DFT results

MS2 gives rhombohedral BiFeO3 (space group R3c) (+1% biaxial strain in the (0001) plane) a magnetic moment per atom of 0.00 μ_B/atom. Measurements on BiFeO3 (perovskite) find a saturation moment per atom of 0.01 μB (in a saturating field, 5 K, weak ferromagnetism of canted antiferromagnet, epitaxial film, SQUID magnetometry).